Calculations on CKP [Cc] with HSE06 (remark: doubtful) yield a directional harmonic mean hole mass ⟨1/mh*⟩⁻¹ of 5.331 m_e.